DFT results

anhydrite (CaSO4) in Cmcm, (100) face, film thickness 10.5 Å
functional: r2SCAN
surface energy: 0.3 J/m2

Ni3Sn2Sb2 in C2/m, (001) surface, 10.2 Å film
functional: vdW-DF-cx
remark: doubtful: it includes the strain energy of another functional's geometry
surface energy: 1.1 J/m2

GaInPAs(11-20) in R3m, film thickness 8.3 Å
functional: PET-MAD-S 1.6 (machine-learned potential)
surface energy: 0.7 J/m2

Fe(111) in Fm-3m, film thickness 5.9 Å
functional: PET-MAD-S 1.6 (machine-learned potential)
surface energy: 3.0 J/m2
experiment: Fe (phase not stated): mean surface energy = 2.1 J/m² (generally measured just below melting point)

In(001) in I4/mmm, film thickness 13.6 Å
functional: PET-OMat-S (machine-learned potential)
surface energy: 0.4 J/m2
experiment: In (I4/mmm): mean surface energy = 0.674 J/m² (high temperature, near melting point)

V2NbSi6(001) in C222, film thickness 12.9 Å
functional: PET-OMAD-S (machine-learned potential)
surface energy: 2.2 J/m2

In5PAsSb3(11-20) in R3m, film thickness 4.5 Å
functional: PBEsol+D3(BJ)
remark: doubtful: it includes the strain energy of another functional's geometry
surface energy: 0.6 J/m2

B19 PtTi(100), film thickness 13.7 Å
functional: r2SCAN
remark: doubtful: it includes the strain energy of another functional's geometry
surface energy: 1.9 J/m2

IrPtGe2 in Pmc21, (010) surface, 6.3 Å film
functional: PBE
surface energy: 1.6 J/m2

FeZr2(101) in I4/mcm, film thickness 10.4 Å
functional: LDA
remark: doubtful: it includes the strain energy of another functional's geometry
surface energy: 2.1 J/m2

FeB-type ZrGe(100), film thickness 14.2 Å
functional: PBEsol
remark: doubtful: it includes the strain energy of another functional's geometry
surface energy: 2.2 J/m2

Ga4GeS8 in C2/m, (110) surface, 3.5 Å film
functional: PBE+D3(BJ)
remark: doubtful: it includes the strain energy of another functional's geometry
surface energy: 0.4 J/m2

ZnMgO2(11-20) in R3m, film thickness 4.9 Å
functional: rigid-ion Morse (force field)
surface energy: 1.3 J/m2

CuAl2-type In2Ag(101), film thickness 6.5 Å
functional: PBEsol
surface energy: 0.7 J/m2

NiH in Fm-3m, (110) surface, 10.5 Å film
functional: PBE
surface energy: 1.6 J/m2

Li4NF(001) in I41/a, film thickness 7.4 Å
functional: PBE
remark: doubtful: it includes the strain energy of another functional's geometry
surface energy: 0.7 J/m2

Si5CGe4(100) in Imm2, film thickness 3.7 Å
functional: PBEsol
surface energy: 0.9 J/m2

NiFe5(010) in Cmmm, film thickness 5.9 Å
functional: EAM (force field)
surface energy: 1.5 J/m2

zinc-blende AlP in F-43m, (110) surface, 7.8 Å film
functional: r2SCAN
surface energy: 1.0 J/m2

NbTaLi2O6(11-20) in R-3, film thickness 7.8 Å
functional: SevenNet-0 (machine-learned potential)
surface energy: 1.0 J/m2

WTiCP(11-20) in R3m, film thickness 9.4 Å
functional: PET-OMat-S (machine-learned potential)
surface energy: 1.9 J/m2

TiVO4 in I-4m2, (100) surface, 7.5 Å film
functional: PBE
surface energy: 0.4 J/m2

ScGaN2 in P3m1, (11-20) surface, 5.0 Å film
functional: PET-OMAD-S (machine-learned potential)
surface energy: 1.5 J/m2

hcp Rh(11-20), film thickness 8.2 Å
functional: PBEsol
remark: doubtful: it includes the strain energy of another functional's geometry
surface energy: 2.7 J/m2

CdPbSeTe(11-20) in R3m, film thickness 6.4 Å
functional: PET-OMAD-S (machine-learned potential)
surface energy: 0.3 J/m2

Mo3InTe3 in P63/m, (0001) surface, 4.6 Å film
functional: LDA
remark: doubtful: it includes the strain energy of another functional's geometry
surface energy: 1.0 J/m2

CoRh(001) in C2/m, film thickness 11.8 Å
functional: PBEsol
surface energy: 2.6 J/m2

ZnHgS2(11-20) in P3m1, film thickness 6.0 Å
functional: PET-OMat-S (machine-learned potential)
surface energy: 0.2 J/m2

Ti4O5(100) in I4/m, film thickness 9.9 Å
functional: PBE
surface energy: 1.2 J/m2

alpha-Ga2O3(0001) in R-3c, film thickness 6.8 Å
functional: PBE
surface energy: 0.8 J/m2

Au(001) in I4/mmm, film thickness 7.2 Å
functional: PBEsol
surface energy: 1.4 J/m2
experiment: Au (fcc, Fm-3m): mean surface energy = 1.4 J/m²

SnAlY2Si2(010) in C2/m, film thickness 4.2 Å
functional: PBEsol
surface energy: 1.1 J/m2